Simulation summary

Formula; Space group; System; Functional; Quadrupolar coupling constant χ of oxygen-17 [MHz]; Atomic spin population (Voronoi partitioning) [electrons]
HfZrO4; Pc, #7; (Si_{Hf}–V_{O}) defect complex, polar orthorhombic phase, Hf and Zr in alternate (001) planes, charge -1, spin 1/2, on the O site with 2 Hf and 1 Zr at a mean 2.11 Å, about C1 symmetry, nucleus: O with 2 Zr at 2.05 to 2.13 Å and 1 Hf at 2.09 Å, 3.04 Å from the atom with the most spin; r²SCAN on HSE06 geometries; 1.47; 0.019